At the DD-r²SCANH level, AlSCl (R3m) (-0.8% uniaxial strain along [11-20]) shows a theoretical bandgap of 6.06 eV.

According to HSE06 hybrid DFT, α-GeS ([100], [010] shear strain component = +3.6%) has a theoretical bandgap of 1.70 eV. In experiments on unstrained GeS (Pnma), the band gap is 1.6 eV.

According to TM, V6O (P-31m) has a theoretical bandgap of 0.00 eV.

According to HSE06 hybrid DFT, MoRuCoAl (Pmmm) has a theoretical bandgap of 0.00 eV.